When the reaction O-HfCl3* + tBuOH → O-HfCl2(OtBu)* + HCl (co-reactant's ligand exchange; following O-H* + HfCl4 → O-HfCl3* + HCl; the grafted Hf is bonded to one O and one OH of the surface) on alpha-cristobalite SiO2 (101) surface, single silanol coverage 4.9 /nm² (slab model with a 1.63 nm² lateral cell) is calculated with RPBE//r2SCAN+rVV10 (remark: r2SCAN+rVV10 missed its lab check on barriers), the barrier height referenced to the adsorbed state is 0.57 eV, the saddle-point energy relative to the separated reactants is 0.52 eV, the E_a,rev (from adsorbed products) is 0.08 eV and the ΔE‡_overall, largest rise from any state to a subsequent one, desorption step included is 0.57 eV.

When the reaction SiHCl3(g) → SiHCl2* + Cl* (dissociative adsorption) at the two atoms of one dimer (bare Si and bare Si) on Si(001)-2×1 with H background coverage around the reaction site and one Ge atom just beneath that site (slab model with a 2.36 nm² lateral cell) is calculated with HSE06-D3(BJ)//r2SCAN+rVV10 (remark: r2SCAN+rVV10 missed its lab check on barriers), the barrier height referenced to the adsorbed state is 0.13 eV, the saddle-point energy relative to the separated reactants is -0.36 eV, the backward reaction barrier is 2.26 eV and the E_a,overall (largest energy increase from any state to a later one) is 0.13 eV.

When the reaction EtSH → SEt* + H* (by S-H scission; EtSH = ethanethiol) on a-HfO2 with a surface OH coverage of 6.7 per nm² (1.19 nm² of surface per supercell) is calculated with ωB97M-V//r2SCAN+rVV10 (remark: r2SCAN+rVV10 missed its lab check on barriers; one patch of a glass that a learned potential made; other bonds change too), the surface reaction barrier starting from the adsorbed state is 0.61 eV and the E_TS − E(separated reactants) is -0.40 eV.

When the reaction PCl2* → PCl* + Cl* (decomposition of an adsorbed fragment; the group's Cl moves to a surface Si atom that is two bonds from its site, and its P atom bonds to a surface Si atom that is two bonds from its site) at the two atoms of one dimer (Si-PCl2 and Si-Cl) on otherwise clean Si(001)-2×1 (2.36 nm² cell) is calculated with RPBE//r2SCAN+rVV10 (remark: r2SCAN+rVV10 missed its lab check on barriers; a bare dimer is flat rather than buckled in some state), the forward activation energy is 0.28 eV and the backward reaction barrier is 1.02 eV.

We ran r2SCAN+rVV10 on the reaction Hacac → C5H7O2* + H* (by C-H scission, with the H going to the surface's N; Hacac = acetylacetone (enol)) on clean TiN(100) (1.16 nm² of surface per supercell) (remark: this method missed its lab check on barriers) and found that its surface reaction barrier starting from the adsorbed state is 1.50 eV and its E_TS − E(separated reactants) is -0.69 eV.

We ran ωB97M-V//r2SCAN+rVV10 on the reaction Mg(C5H5)2(g) + H* → MgC5H5* + C5H6(g) (exchange with a surface group; the molecule's C atom bonds to the surface group's H atom, and the rest of the molecule stays on the surface) at a surface N adatom on H-covered Al0.25Ga0.75N(0001)-(2×2) surface with N adatoms (slab model with a 1.04 nm² lateral cell) (remark: not checked against measurements; a higher saddle may lie on the way; one random arrangement of the alloy; the saddle covers only a later part of the step) and found that its activation energy relative to the initial point of the path is 1.59 eV, its saddle-point energy relative to the separated reactants is 0.59 eV, its E_a,rev (from adsorbed products) is 0.77 eV and its ΔE‡_overall, largest rise from any state to a subsequent one, desorption step included is 1.59 eV.

We ran HSE06-D3(BJ)//r2SCAN+rVV10 on the reaction Ru(C6H6)(chd) → Ru(C6H6)* + chd (Ru(C6H6)(chd) = (benzene)(1,3-cyclohexadiene)ruthenium) on amorphous Ta2O5 with 4.7 OH per nm² (1.27 nm² cell) (remark: r2SCAN+rVV10 missed its lab check on barriers; a lower path may exist; one patch of a glass that a learned potential made; the saddle may be that of another motion; the slab has a lower form) and found that its surface reaction barrier starting from the adsorbed state is 2.46 eV and its E_TS − E(separated reactants) is 0.97 eV.

When the etch step (*N)2(*NH)GaCl → the surface without it + GaCl(g) (GaCl leaving; once the site has reacted with 1 HCl) on clean GaN(10-10) surface (simulation box with 0.99 nm² in-plane area) is calculated with rev-vdW-DF2//r2SCAN+rVV10 (remark: not checked against measurements; a higher saddle may lie on the way; a spin crossing wasn't calculated; it's only for a move to another site; the saddle covers only part of the step; the saddle may be that of another motion), the reaction barrier height is 3.30 eV, the E_a,rev (from adsorbed products) is 0.10 eV and the ΔE_overall (maximum of later-state minus earlier-state energy, incl. desorption) is 5.93 eV.

When the reaction N-H* + SiHCl3 → N-SiHCl2* + HCl on non-crystalline Si3N4 with 4.3 surface NH2 and 4.3 surface NH per square nanometer (1.16 nm² of surface per supercell) is calculated with optB88-vdW//r2SCAN+rVV10 (remark: r2SCAN+rVV10 missed its lab check on barriers; includes a surface proton's move; its edge-sharing tetrahedra may be unusually reactive; one patch of a glass that a learned potential made; the slab has a lower form), the surface reaction barrier starting from the adsorbed state is 0.56 eV.

When the reaction MeSH → CH3S* + H* (by C-H scission; MeSH = methanethiol) on clean (110) facet of W (1.13 nm² of surface per supercell) is calculated with r2SCAN+rVV10 (remark: this method missed its lab check on barriers), the surface reaction barrier starting from the adsorbed state is 0.74 eV and the E_TS − E(separated reactants) is -1.16 eV.

When the reaction Ru(chd)(CO)3 → C9H7O3Ru* + H* (by C-H scission; Ru(chd)(CO)3 = tricarbonyl(1,3-cyclohexadiene)ruthenium) on clean (0001) facet of Ru (1.01 nm² of surface per supercell) is calculated with r2SCAN+rVV10 (remark: this method missed its lab check on barriers; a lower path may exist), the surface reaction barrier starting from the adsorbed state is 1.24 eV and the E_TS − E(separated reactants) is -2.99 eV.